First-principles data

We ran r2SCAN on 121Sb Mössbauer spectroscopy of MnSbPoO₆ (Cc) and found that its δIS (Sb, rel. to InSb) is 7.73 mm/s, its electric quadrupole interaction parameter eQV_zz for antimony is -3.41 mm/s, its electric field gradient Vzz at Sb is 7.78 ×10²¹ V/m² and its electric field gradient asymmetry η at the antimony nucleus is 0.23. We ran r2SCAN+rVV10 on ordered Cs₀.₅Li₀.₅CuCl₂ (I222) and found that its average electron effective mass is 0.63 m₀. We ran r2SCAN on Ni2ZnGa (Fm-3m) and found that its real dielectric function ε1(633 nm) is -4.7 and its imaginary permittivity ε″ at 633 nm is 10. When Y3Cu3Ga8 (Immm) is calculated with r2SCAN, the imaginary part of the interband dielectric function at 3 eV is 21 and the imaginary part of the interband dielectric function at 5 eV is 7.9. When La2O3 (R-3c) is calculated with r2SCAN, the average electron effective mass is 0.66 m₀. We ran r2SCAN+rVV10 on GeVTe6 (C2/m) and found that its single-crystal elastic constant C11 is 29.3 GPa, its single-crystal elastic constant C12 is 13.9 GPa, its single-crystal elastic constant C13 is 11.0 GPa, its single-crystal elastic constant C22 is 89.7 GPa, its single-crystal elastic constant C23 is 17.8 GPa and its single-crystal elastic constant C33 is 48.7 GPa. When MnF3 (P321) is calculated with r2SCAN+U, the effective density of states in the valence band at 300 K is 1e+20 per cm³, the valence-band separation Ev1 − Ev2 within the VBM spin channel is 0.22 eV and the energy separation between the spin-up and spin-down valence-band maxima is 2.41 eV. When Ru₃Sr₄O₁₀ (I4/mmm) is calculated with r2SCAN, the nearest-neighbour bond length d(Ru–O) is 1.96 Å and the nearest-neighbour bond length d(Sr–O) is 2.44 Å. When LiNi2TeO6 (R3) is calculated with r2SCAN+U shifted to the HSE06 gap, the n(0) is 2.21, the optical permittivity ε_opt is 4.88, the refractive index at a wavelength of 589 nm is 2.44, the zero-frequency electronic birefringence Δn(0) is 0.375, the optical birefringence at 589 nm is 0.616 and the absorption threshold for vertical transitions at α = 1 μm⁻¹ is 2.40 eV. We ran r2SCAN on ordered Sr₀.₅Ca₀.₅MgSi (P-3m1) and found that its 400–700 nm absorption cross section per volume of a sphere in water in the small-particle limit is 13 μm²/μm³ and its 700–1350 nm absorption cross section per volume of a sphere in water in the small-particle limit is 1.4 μm²/μm³. We ran r2SCAN on CuSc₂La (P4/mmm) and found that its resistivity–mean free path product along the worst axis is 20.3 ×10⁻¹⁶ Ω m². When La₇SbP₅ (Cmcm) is calculated with r2SCAN+rVV10, the electric field gradient Vzz at Sb is -8.56 ×10²¹ V/m², the electric field gradient asymmetry η at the antimony nucleus is 0.65, the magnitude of CQ(Sb) is 112 MHz and the highest ν_NQR(Sb) is 31.5 MHz.